DFT results

We ran HSE06 ΔSCF on r²SCAN geometries on a complex of an Y-for-Hf substitution and an O vacancy (Y_Hf–V_O) in hafnium(IV) silicate (HfSiO4) (I41/amd, no. 141) (charge +1, atom: Y with 7 O at 2.15 to 2.37 Å, part of the defect) (remark: such values missed their lab check, which had only other elements) and found that its core-level Y 3d binding-energy shift (relative to Y on Hf's site at charge -1) is 1.06 eV. When a complex of a Ca-for-Y substitution and H in an interstitial position (Ca_Y–H_i) in cubic yttrium sesquioxide (charge 0, on the Y site with 6 O at 2.28 Å, atom: Y with 6 O at 2.23 to 2.34 Å and 1 H at 2.36 Å, 2.4 Å from the defect) is calculated with r²SCAN ΔSCF (remark: such values missed their lab check, which had only other elements), the core-level Y 3d binding-energy shift (relative to the same site in the perfect crystal) is 0.08 eV, the core-level Y 3d binding-energy shift (relative to the mean over Y's sites in the perfect crystal) is 0.05 eV, the initial-state part of the Y 3d shift (relative to the same site in the perfect crystal) is 0.08 eV and the final-state (screening) part of the Y 3d shift (relative to the same site in the perfect crystal) is 0.00 eV.